DFT results

r²SCAN+rVV10 gives Ru2SrBaSi2 in P4mm, tetragonal a mean interband ε2 from 800 to 2500 nm of 21.

r2SCAN gives W4V3Nb in P4/mmm, tetragonal a mean interband ε2 from 800 to 2500 nm of 29.

r2SCAN predicts that Zr5Pb3Ge in P63/mcm has a mean interband ε2 from 800 to 2500 nm of 24.

r2SCAN predicts that Th2Ni4ZnSi3 in P-4m2 has a mean interband ε2 from 800 to 2500 nm of 37.

r²SCAN+U gives Cu2FeO4 in I41/amd a mean interband ε2 from 800 to 2500 nm of 2.2.

r2SCAN gives Zr3Ge2 in P4/mbm a mean interband ε2 from 800 to 2500 nm of 29.

r2SCAN predicts that ZnAu5Sb in P4/mmm, tetragonal has a mean interband ε2 from 800 to 2500 nm of 53.

r2SCAN gives V3HfC2As2 in P3m1, trigonal a mean interband ε2 from 800 to 2500 nm of 42.

r2SCAN gives Cu9Fe9S16 in P-42m a mean interband ε2 from 800 to 2500 nm of 8.5.

r2SCAN predicts that h-RuZrAs has a mean interband ε2 from 800 to 2500 nm of 30.

r2SCAN predicts that ScPd6Au in P4/mmm has a mean interband ε2 from 800 to 2500 nm of 38.

r2SCAN predicts that ZrAg3In in Cmcm has a mean interband ε2 from 800 to 2500 nm of 29.